Calculated properties

Calculations on KBrO3 (potassium bromate) [R3m] with HSE06 yield a calculated band gap of 5.19 eV. Calculations on Ru2P2SeS [P21] with HSE06 yield a calculated band gap of 2.09 eV. Calculations on Eu3SBr4 [Amm2] with r²SCAN+rVV10 yield a calculated band gap of 0.18 eV. Calculations on KFe2P2 [I4/mmm] with r2SCAN yield a calculated band gap of 0.23 eV. Calculations on cubic sodium aluminum hexahydride with HSE06 yield a calculated band gap of 3.55 eV. Calculations on MgCdFe2S5 [P3m1] with r2SCAN yield a calculated band gap of 0.40 eV. Calculations on VHTe2 [P63/mmc] with HSE06 yield a calculated band gap of 1.34 eV. With r²SCAN+U, we obtain for MgMnVF6 [P42nm] a calculated band gap of 2.36 eV.